Compound & Symmetry & Case & Functional & Remark & Result \\
\hline
MnFe$_7$ & Pmmm, #47 & - & PET-OMat-S (machine-learned potential) & - & lowest Γ-point phonon frequency excluding acoustic modes (imaginary reported as negative) 109.0 cm^-1 \\
VHfO$_4$ & C2/m, #12 & under biaxial strain of +2.4% in the (001) plane & optB88-vdW & - & highest spin moment of any atom 0.956 Bohr magnetons \\
MnLaSiN & P4/nmm, #129 & under uniaxial strain of -3.6% in the [001] direction & rVV10+SOC & - & calculated band-gap energy 0.0 eV \\
B4P3As & P3m1 & +2.4% shear strain between [11-20] and [1-100] & GW (G0W0@r²SCAN) & - & calculated minimum direct band gap 3.127 eV \\
U3O8 & P-31m & - & r2SCAN & doubtful & N(E) within ~0.4 eV of E$_F$ 0.501 states/eV per atom; spin polarisation near the Fermi level 87.00 % \\
MoHf$_3$C$_4$ & I4/mmm, #139 & - & r2SCAN & - & ρ$_{calc}$ 11.90 g/cm^3; mean nearest-neighbor separation 2.278 Å; cell parameter a 4.556 Å; c-axis length 9.139 Å; mean distance d$_{avg}$ of the 6 nearest atoms from the Hf site 2.280 Å \\
SnIn4Se7 & P-3m1 & - & MACE-MPA-0 (machine-learned potential) & doubtful: it includes the strain energy of another functional's geometry & formation energy per atom -0.5 eV per atom \\
In$_2$YRbBr$_6$ & R3, #146 & ε$_{biax}$ = +1.6% in the (10$\bar{1}$0) plane, all other strains zero & SevenNet-l3i5 (machine-learned potential) & - & strain energy 0.718 meV atom⁻¹; average in-plane stress (tensile positive) 0.133 GPa \\
Eu$_2$STe & Pmc2$_1$, #26 & - & HLE17 & - & total magnetic moment per atom 3.5 μB/atom \\
CoGe$_2$ & C2/m, #12 & - & PBEsol & - & N(E) within ~0.2 eV of E$_F$ 0.470 states/eV per atom \\
Nb$_2$PtSe$_6$ & C2/m, #12 & - & r²SCAN+D3(BJ) & - & mean distance d$_{avg}$ of the 3 nearest atoms from the Se site 2.576 Å \\
Mg$_2$AsN$_3$ & Cmc2$_1$, #36 & shear strain of +1.12% between the [100] and [001] directions & PBEsol & - & strong-absorption onset (α = 10 μm⁻¹) 3.952 eV; R at 589 nm 16.68 %; n at 589 nm 2.381; extinction coefficient κ (λ = 589 nm) 0.000; n at 193 nm 2.194; extinction coefficient κ (λ = 193 nm) 1.351 \\